Formula & System & Method & Remark & Result \\
\hline
amorphous InGaZnO4 & O atom (neighbours Ga at 1.93 Å (which has 4 O), Zn at 1.98 Å (5 O), Zn at 2.14 Å (4 O), In at 2.15 Å (6 O)), defect-free, quenched sample 3, 1 eV broadening, energy scale calibrated to ZnO's measured peak & r2SCAN with a full core hole & not checked against measurements; a learned potential made the glass & oxygen K-edge photoabsorption cross section at peak 1 of 3 1.64 Mb; maximum cross-section σ$_{max}$ of O K-edge absorption peak 2 of 3 0.71 Mb; photoabsorption cross-section σ at the 3rd of 3 O K-edge peaks 0.42 Mb \\
the reaction Al(C2H5)2* → Al(C2H5)* + C2H5* on Al/Sc-terminated Al3Sc(111) & - & r2SCAN+rVV10//rev-vdW-DF2 & the same calculation in rev-vdW-DF2 missed its lab check & energy barrier for the surface reaction from the adsorbed initial state 0.72 eV \\
a-Al$_{2}$O$_{3}$ slab with 7.2 surface OH per nm² & reaction O-H* + Ru(EtCp)2 → O-Ru(EtCp)* + EtCpH (Ru(EtCp)2 = bis(ethylcyclopentadienyl)ruthenium) at a full inhibitor layer of butylphosphonic acid (bound by BuPO3H2 + OH* → PC4H10O3* + H2O; 5.4 per nm²), 1.11 nm² cell, gas at 10 Pa & transition-state theory on optB88-vdW//r2SCAN+rVV10 & not checked against measurements; from a constrained structure, not a true saddle; one patch of a glass that a learned potential made; the final products' energy is unknown; the reference layer relaxed to a lower form; the slab has a lower form; with estimated vibrations & log10(net TOF / s⁻¹) at 150 °C, without competing reactions -141.3; log10(net TOF / s⁻¹) at 250 °C, without competing reactions -114.8; log10(net TOF / s⁻¹) at 350 °C, without competing reactions -96.7 \\
surface reaction C$_{2}$H$_{2}$_ads → CHC_ads + H_ads on single-crystal Ni(111) & - & harmonic transition-state theory on RPBE//rev-vdW-DF2 & - & log10 k$_{fwd}$ (s⁻¹) at 200 °C 1.7; log10 k$_{fwd}$ (s⁻¹) at 300 °C 3.8; log10 k$_{fwd}$ (s⁻¹) at 400 °C 5.3; 300 °C reverse rate constant per site at unit coverages, log10(k/s⁻¹) 6.3; log10 of the reactive sticking coefficient at 300 °C 0.0 \\